Simulation summary

At the HSE06 level, Na2CsP (Pmmn) shows a min. optical phonon freq. at Γ (imag. as negative) of 40.03 cm^-1.
At the r²SCAN level, L12 ZrAl3 (Pm-3m) (at 3 GPa) shows a min. optical phonon freq. at Γ (imag. as negative) of 228.5 cm^-1.
At the HSE06 level, Cu4NbIn (F-43m) shows a min. optical phonon freq. at Γ (imag. as negative) of 91.10 cm^-1.
At the HSE06 level, YRu2SiP (I4mm) shows a min. optical phonon freq. at Γ (imag. as negative) of 147.1 cm^-1.
According to PET-OMat-S (machine-learned potential), BiNi4Dy4Sb3 (P-43m) has a min. optical phonon freq. at Γ (imag. as negative) of 76.51 cm^-1.
At the r2SCAN+D3(BJ) level, ordered In0.5Ga0.5S (R3m) (ε_[0001] = -0.5%, uniaxial) shows a min. optical phonon freq. at Γ (imag. as negative) of 22.54 cm^-1.
According to rVV10, 2H β-GaSe (ε_[1-100] = -0.75%, uniaxial) has a min. optical phonon freq. at Γ (imag. as negative) of 17.40 cm^-1.
At the r²SCAN level, ordered Ge0.75Sn0.25 (R3m) (remark: metallic, and in good metals electrons carry most of the heat; the lattice part leaves out scattering by electrons, so may be too high) shows a min. optical phonon freq. at Γ (imag. as negative) of 53.43 cm^-1, a mean κ_lat (T = 300 K) of 28.51 W/(m·K), a κL (⊥ c, 300 K) of 29.90 W/(m·K), a c-axis phonon thermal conductivity κph at T = 300 K of 25.75 W/(m·K) and a lattice thermal conductivity (κxx + κyy + κzz)/3 at 300 K with one isotope per element of 31.52 W/(m·K).
At the PET-OMAD-S (machine-learned potential) level, InAuIrHf (F-43m) shows a min. optical phonon freq. at Γ (imag. as negative) of 60.89 cm^-1.
At the GGA-PBEsol level, ordered LiGaSe1.5Te0.5 (C2) (-1% isotropic strain within the (010) plane) shows a min. optical phonon freq. at Γ (imag. as negative) of 59.03 cm^-1, an ε∞ (isotropic average) of 6.494 and a direction-averaged n(0) of 2.548.
According to GGA-PBEsol, Na3H2At (I4/mmm) (+2% biaxial strain parallel to (001), zero out-of-plane strain) has a min. optical phonon freq. at Γ (imag. as negative) of 59.18 cm^-1, an ε∞ (isotropic average) of 3.807, a direction-averaged n(0) of 1.951 and a birefringence Δn (ne − no) of 0.016.
At the HSE06 level, Na2ScO6I (R-3) shows a min. optical phonon freq. at Γ (imag. as negative) of 70.69 cm^-1.
At the r²SCAN level, LiNaTeO4 (I-4) shows a min. optical phonon freq. at Γ (imag. as negative) of 142.8 cm^-1.
At the r²SCAN level, chalcopyrite MgSiAs2 (I-42d) (-1.5% isotropic strain within the (001) plane) shows a min. optical phonon freq. at Γ (imag. as negative) of 83.13 cm^-1.
At the HSE06 level, Be4ZnSSe4 (I-4m2) shows a min. optical phonon freq. at Γ (imag. as negative) of 72.23 cm^-1.
According to GGA-PBEsol, AlIn2Lu (P4/mmm) has a min. optical phonon freq. at Γ (imag. as negative) of 95.42 cm^-1, an e-ph resistivity at 300 K (I ∥ ab) of 10.76 μΩ-cm, a phonon-limited resistivity along the c axis at 300 K of 12.61 μΩ-cm, an electron-phonon mass enhancement parameter λ of 0.421 and an electron mean free path at 300 K of 10.68 nm.
According to CHGNet 0.3.0 (machine-learned potential), LiGaSeS (I212121) (-1.5% biaxial strain in the (001) plane) has a min. optical phonon freq. at Γ (imag. as negative) of 41.74 cm^-1.
According to rVV10, CdHg3O4 (Pm) (-1% biaxial strain in the (010) plane) has a min. optical phonon freq. at Γ (imag. as negative) of -55.32 cm^-1.
According to GGA-PBEsol, Hf2MgC (R3m) has a min. optical phonon freq. at Γ (imag. as negative) of 113.7 cm^-1, an e-ph resistivity at 300 K (I ∥ ab) of 21.31 μΩ-cm, a phonon-limited resistivity along the c axis at 300 K of 58.73 μΩ-cm, an electron-phonon mass enhancement parameter λ of 0.299 and an electron mean free path at 300 K of 6.272 nm.
At the GGA-PBEsol level, NaLiCdO2 (C2/m) (+2.25% biaxial strain in the (001) plane) shows a min. optical phonon freq. at Γ (imag. as negative) of 47.56 cm^-1.
At the GGA-PBEsol level, Sn3Ca2O8 (C2/m) (ε_[010] = -2%, uniaxial) shows a min. optical phonon freq. at Γ (imag. as negative) of 115.5 cm^-1, an ε∞ (isotropic average) of 3.741 and a direction-averaged n(0) of 1.934.
According to PET-MAD-S 1.6 (machine-learned potential), ordered SrS0.25Se0.75 (R-3m) has a min. optical phonon freq. at Γ (imag. as negative) of 62.10 cm^-1, a mean κ_lat (T = 300 K) of 7.086 W/(m·K), a κL (⊥ c, 300 K) of 7.430 W/(m·K), a c-axis phonon thermal conductivity κph at T = 300 K of 6.397 W/(m·K) and a lattice thermal conductivity (κxx + κyy + κzz)/3 at 300 K with one isotope per element of 7.293 W/(m·K).
According to BLYP, HfK2H6 (P-62m) (+1.5% isotropic strain within the (0001) plane) has a min. optical phonon freq. at Γ (imag. as negative) of 66.00 cm^-1, an ε∞ (isotropic average) of 3.474, a direction-averaged n(0) of 1.864 and a birefringence Δn (ne − no) of 0.176.
According to PET-OMat-S (machine-learned potential), Ti2Mo2Cu (I4/mmm) has a min. optical phonon freq. at Γ (imag. as negative) of 126.0 cm^-1.